Calculated properties

Task: estimate the r²SCAN result for the neutral V$_{N}$ defect in Zr$_3$N$_2$ in No. 71 (35-atom simulation cell).
Answer: N(E) within ~0.4 eV of E$_F$ 0.444 states/eV per atom

Task: estimate the r²SCAN result for TaMo2 in I4/mmm.
Answer: N(E) within ~0.4 eV of E$_F$ 0.445 states/eV per atom

Q: What does optB88-vdW give for Ba$_2$IrCu in No. 160?
A: The N(E) within ~0.4 eV of E$_F$ is 0.656 states/eV per atom.

Task: estimate the BEEF-vdW result for Ni$_2$AuSn$_4$ in No. 166.
Answer: N(E) within ~0.4 eV of E$_F$ 0.422 states/eV per atom

Q: What does r²SCAN give for the Sb$_{Si}$ defect (next to 2 Si and 6 Zr) in zirconium disilicide (ZrSi$_2$) in No. 15 (site fraction 1/20)?
A: The N(E) within ~0.4 eV of E$_F$ is 0.294 states/eV per atom.

Q: What does r2SCAN+SOC give for Ca$_2$Y$_4$Au$_4$ZnAgIn$_6$ in No. 44?
A: The N(E) within ~0.4 eV of E$_F$ is 0.348 states/eV per atom.

Task: estimate the GGA-PBEsol result for the Ge$_{Si}$ defect (5-fold site) in La$_2$Pt$_4$SnSi$_3$ in No. 21 (site fraction 1/9).
Answer: N(E) within ~0.4 eV of E$_F$ 0.507 states/eV per atom

Task: estimate the LDA result for a neutral Hf interstitial in VHf3TaS10 in P3m1 (45-atom cell).
Answer: N(E) within ~0.4 eV of E$_F$ 0.438 states/eV per atom, spin polarisation of the electronic states near the Fermi level 29.30 % and max. atomic spin moment m$_s$ 1.218 μ_B